Simulation summary

1. Bi1 Ga2 S4 in P4/nnc: r2SCAN gap slope with pressure -13.6 meV/GPa, calculated gap slope with log volume 0.32 eV, calculated least direct gap slope with log volume 0.31 eV, hydrostatic bulk modulus 23.2 GPa
2. Al4Sb2O9 in Pbam: r2SCAN gap slope with pressure -22.6 meV/GPa, calculated gap slope with log volume 2.81 eV, calculated least direct gap slope with log volume 3.68 eV, hydrostatic bulk modulus 124 GPa
3. In2 Mg2 Te5 in P-3m1: r²SCAN+rVV10 gap slope with pressure 82.7 meV/GPa, calculated gap slope with log volume -2.44 eV, hydrostatic bulk modulus 29.5 GPa
4. P3N3Br3F3 in Cmc21: r²SCAN+rVV10 gap slope with pressure 34.1 meV/GPa, calculated gap slope with log volume -0.37 eV, calculated least direct gap slope with log volume -0.40 eV, hydrostatic bulk modulus 10.9 GPa
5. I1 P7 Sr2 in P213: r²SCAN+rVV10 gap slope with pressure -27.3 meV/GPa, calculated gap slope with log volume 0.93 eV, calculated least direct gap slope with log volume 0.96 eV, hydrostatic bulk modulus 34.2 GPa
6. Cu1 K2 Sb1 in Cmcm: r²SCAN+rVV10 gap slope with pressure -11.8 meV/GPa, calculated gap slope with log volume 0.25 eV, calculated least direct gap slope with log volume 0.45 eV, hydrostatic bulk modulus 20.9 GPa
7. K2 O9 Si3 Sn1 in R3: r2SCAN gap slope with pressure 79.5 meV/GPa, calculated gap slope with log volume -3.91 eV, calculated least direct gap slope with log volume -3.68 eV, hydrostatic bulk modulus 49.2 GPa
8. Mn2GaCr3S8 in R-3m: r2SCAN gap slope with pressure -21.9 meV/GPa, calculated gap slope with log volume 1.92 eV, calculated least direct gap slope with log volume 1.92 eV, log moment slope with log volume 0.31, hydrostatic bulk modulus 87.7 GPa